First-principles data

We ran one-shot HSE06 on r2SCAN+rVV10 orbitals and geometries on a freestanding (100)-oriented ZrO₂ thin film 6 cation layers thick, cut from the ferroelectric orthorhombic Pca2_1 phase (polar axis c, with 1 × (O added as a peroxide) on each face per 26 Å² cell) (remark: not checked against measurements; it may have no barrier to the lower form; only metastable) and found that its E_surf (mean of both faces, relative to the crystal and free O2 at 0 K) is 1.52 J/m^2, its excess energy over the bulk monoclinic (P21/c) polymorph and free O₂ molecules at 0 K is 468.7 meV per cation, its ΔE per O added as peroxide (from bare film + O₂, ΔE < 0 favourable) is 0.234 eV and its IP − IP_bare (each from the bulk valence band edge and averaged over both faces) is -0.10 eV.
When a freestanding (111)-oriented Hf₀.₅Zr₀.₅O₂ thin film 4 cation layers thick, cut from the ferroelectric orthorhombic Pca2_1 phase (polar axis c, Hf and Zr in alternate planes, with 1 × (F⁻ added on the positive face and O replaced by F on the negative face) per 45 Å² cell) is calculated with one-shot HSE06 on r2SCAN+rVV10 orbitals and geometries (remark: not checked against measurements), the E_surf (mean of both faces, relative to the crystal and free HF and H2O at 0 K) is 0.76 J/m^2, the ΔE vs. bulk m-phase (P21/c) and free HF and H₂O at 0 K is 335.8 meV per cation, the bulk energy difference ΔE, parent phase minus monoclinic (P21/c) phase is 66.1 meV per cation, the per-pair energy of placing charges on the bare film's surfaces by reaction with HF and elimination of H₂O (negative means energetically favourable) is -2.875 eV and the IP − IP_bare (each from the bulk valence band edge and averaged over both faces) is 0.14 eV.
When a freestanding (011)-oriented HfO₂ thin film 4 cation layers thick, cut from the ferroelectric orthorhombic Pca2_1 phase (polar axis c, with 1 × (F⁻ added on the positive face and O replaced by F on the negative face) per 37 Å² cell) is calculated with PBEsol on r2SCAN+rVV10 geometries (remark: not checked against measurements), the E_surf (mean of both faces, relative to the crystal and free HF and H2O at 0 K) is 0.86 J/m^2, the ΔE vs. bulk m-phase (P21/c) and free HF and H₂O at 0 K is 558.6 meV per cation, the bulk energy difference ΔE, parent phase minus monoclinic (P21/c) phase is 60.0 meV per cation, the per-pair energy of placing charges on the bare film's surfaces by reaction with HF and elimination of H₂O (negative means energetically favourable) is -4.109 eV and the vacuum-level shift on going from the negatively to the positively polarised face is 1.77 eV.